rev-vdW-DF2 gives the reaction RuO(chd)* → Ru(chd)* + O* on Ru(0001) (chd: 1,3-cyclohexadiene) (remark: the barrier may be far too high, as the path may not begin at the reactant's lowest pose) a Ru-O separation at the saddle point for the dissociating bond of 2.63 Å, a transition-state imaginary-mode wavenumber with immobile slab atoms, sign dropped of 44 cm^-1, a Bader charge on the adsorbate in the transition state (net) of -0.59 e and a ZPVE correction to the forward barrier height of 0.06 eV.